Calculations on a Ga atom (neighbours O at 1.87, 1.90, 1.93, 1.97 and 1.98 Å; nearest metal In at 2.98 Å; 2.38 Å from the defect) at interstitial H (charge +1; as a hydroxyl; nearest metals Ga at 2.4 Å, In at 2.6 Å, Ga at 2.7 Å, Ga at 3.1 Å and Ga at 3.2 Å) in amorphous In-Ga-Zn-O (In:Ga:Zn = 3:2:1) with LAK ΔSCF on r2SCAN geometries (remark: not checked against measurements; a learned potential made the glass; includes a lasting rearrangement of the glass; without the cell's charged background, about 0.2 eV higher per unit of positive charge) yield a ΔBE(Ga 2p) relative to the Ga mean in the defect-free film of -0.09 eV.
With LC-ωPBE-D3(BJ)/SMD//B3LYP-D4, we obtain for the aqueous-phase reaction of HF2⁻ with Ge(GeH3)(OH)2-GeH3 (Ge cluster model) that breaks the Ge-Ge bond (etchant 1 mol dm⁻³, 1 additional explicit solvent water, associative mechanism) (remark: this method missed its lab check; the change with temperature is unreliable; with so few waters the barrier may be far off; ωB97M-V's barriers for Ge and SiGe are far above those from measured etch rates) a log10(k_Eyring/s⁻¹) per bond at 80 °C with 1 mol/L etchant of -8.0.
Calculations on an O atom (bonded to C; O-C 1.14 Å; one of 3 alike) of intact adsorbed Mo(CO)6 on bare β-Ga2O3(010) (coverage 0.73 per nm²) with r2SCAN on r2SCAN+rVV10 geometries (remark: the surface is metastable, as it has a lower form) yield a ground-state Bader charge of O of -1.12 e, a net Bader charge of the core-ionized oxygen atom, core-hole charge included of -0.68 e, a change in adsorbate Bader electron population from the ground state to the core-hole state (overestimates electron transfer) of 0.21 and a spread of initial-state O 1s binding-energy shifts over like sites (maximum minus minimum) of 0.23 eV.
With rev-vdW-DF2, we obtain for nitrogen adatom on a clean gold (111) surface (surface coverage 0.86 /nm²) (remark: the same calculation in r2SCAN+rVV10 missed its lab check; the real surface's reconstruction is left out) an adsorption energy (negative if bound) of -2.78 eV and a ΔE_ads relative to ½ N2(g) of 2.38 eV.
Calculations on the reaction CH3OH* → CH3* + OH* on Ru(0001) precovered with 1.3 dmpd per nm² (1.59 nm² cell, dmpd: 2,4-dimethylpentadienyl) with optB88-vdW//rev-vdW-DF2 (remark: not checked against measurements) yield a surface reaction energy ΔE, each adsorbate in its own cell of -0.73 eV.
With LDA on r2SCAN+rVV10 geometries, we obtain for a free-standing (100) slab of polar orthorhombic (Pca21) ZrO2 with 6 cation layers (polar axis along c, each face with 2 extra O in peroxide form per 26 Å² surface cell) (remark: not checked against measurements; the bare film is only metastable) an oxygen adsorption energy E_ads per adatom in the peroxo configuration, with respect to the clean film and O2 (exothermic if negative) of -0.086 eV.
Calculations on HCO(ads) on Mo(110) with an initial acetylacetonate coverage of 2.3 per nm² (1.75 nm² cell, acac: acetylacetonate) with rev-vdW-DF2 (remark: the layer rearranges into a higher form than its reference, and a lower one may exist; the layer has a lower arrangement that the search missed) yield a Bader charge on the adsorbate (net) of -1.13 e, an adsorption-induced work function change of 0.06 eV and a maximum harmonic vibrational wavenumber of the adsorbate of 2945 cm^-1.
With PBEsol on r2SCAN geometries, we obtain for the Ir interstitial in Mo3 Si1 (Pm-3n, cubic) (remark: not checked against measurements) a solution energy of Ir relative to bulk Ir of 5.82 eV.
With RPBE on r2SCAN geometries, we obtain for one impact of a neutral 25 eV Ar atom on β-Si3N4(0001), 6.0 nm⁻² NH2 + 6.0 nm⁻² NH, + 2.7 nm⁻² HCl (incident along the normal, on a line that passes 1.67 Å from Cl 1.9 Å above the top and 1.51 Å from H 0.5 Å above the top, slab at 0 K, at the moment of the greatest force on the projectile) (remark: not checked against measurements; one trajectory, not a mean) a P.E. w.r.t. the resting slab and a non-interacting projectile of 9.95 eV.
With ωB97X-D3(BJ), we obtain for the transition state of the gas-phase silylation Ir(hfac)(CO)2 + Si2H6 → Ir(SiH3)(CO)2 + SiH3OC(CF3)(CHC(CF3)(O)) (singlet path, step 2 of 2; hfac: hexafluoroacetylacetonate) a length of the Ir–O bond that is cleaved in the reaction of 2.15 Å, a Mayer bond order of the Ir–O bond broken in the reaction of 0.31, an internuclear distance R(Si-Si) of the bond that undergoes scission of 3.25 Å, a Mayer bond order of the Si-Si bond cleaved in the reaction of 0.08, an Ir–Si distance (bond formed in the reaction) of 2.41 Å and a Mayer bond index of the Ir-Si bond that the reaction creates of 0.84.
With DFT-r2SCAN, we obtain for an In atom (bonded to 5 O; to 6 O without the defect; 3.52 Å from the defect) at interstitial H (charge -1; as a hydroxyl; nearest metals Zn at 2.5 Å, In at 2.6 Å, In at 2.8 Å, Zn at 2.8 Å and In at 3.5 Å) in amorphous In-Zn oxide (In:Zn = 1:1) (remark: not checked against measurements; a learned potential made the glass; it may ionize in a larger cell; metals trap two of the electrons, and in HSE06 such forms are almost never as stable as charge +1; includes a lasting rearrangement of the glass; without the cell's charged background, about 0.2 eV higher per unit of positive charge; with the core hole its sign may differ) an In 1s BE shift (initial state only) vs. mean In BE of the defect-free film of 0.20 eV and an In 1s binding energy shift in the initial-state approximation, relative to the same atom without the defect of 0.07 eV.
With DD-PBE0 + transition-state theory with r2SCAN prefactors, we obtain for O vacancy in amorphous In–Ga–O with a cation ratio In:Ga of 1:2 (180-atom cell, configuration 4) (remark: a learned potential made the glass; not checked against measurements; corrected for the glass's own relaxation) an activation energy for defect diffusion (charge +2, 100–400 °C) of 1.57 eV and a log10 of the diffusion prefactor in cm²/s (charge +2, 100 to 400 °C) of -0.4.
With LC-ωPBE-D3(BJ)/SMD//B3LYP-D4, we obtain for the wet-etch step in which H3PO4 and H3O⁺ in water jointly break the Si-O bond of the SiO2 cluster model Si(OSiH3)(OH)2-OH (3 additional explicit solvent waters, etchant standard state 1 mol/L, etchant pieces together from the start, second alternative route, associative) (remark: this method missed its lab check) a largest free energy barrier at 25 °C measured from the reactants or any preceding minimum of 67.9 kJ/mol.
Calculations on the reaction Al(CH3)3* → Al(CH3)2* + CH3* on Al-terminated γ-TiAl(110) precovered with 17.5 Al per nm² (cell cross-section 1.37 nm^2) with optB88-vdW//rev-vdW-DF2 (remark: this method puts whole depositions too far uphill; an adsorbed state may be short-lived) yield a surface reaction energy ΔE, each adsorbate in its own cell of -0.11 eV.
Calculations on Os migration by the interstitial mechanism in WSi2 (I4/mmm) with RPBE on r2SCAN geometries (remark: not checked against measurements) yield an in-plane migration barrier, (001) plane of 2.67 eV and a migration barrier in all three dimensions of 2.94 eV.
Calculations on a substitutional Cr impurity at the Ti site in tetragonal SrTiO3 (charge 0, spin 1, about C1 symmetry, nucleus: Cr with 6 O at 1.80 to 2.01 Å, part of the defect and with the most spin) with DFT-HSE06 (remark: transition-metal guests' couplings missed their lab check; some of the distortion may be the host's own; the orbital term is left out, and may be large) yield a smallest-magnitude principal HFCC A_ii(⁵³Cr) of 2.96 MHz, a middle ⁵³Cr hyperfine tensor eigenvalue (ordered by absolute value) of 42.6 MHz, a largest-magnitude principal value of the ⁵³Cr hyperfine tensor of 42.6 MHz and a core-polarization contribution to the ⁵³Cr isotropic hyperfine constant of 55.3 MHz.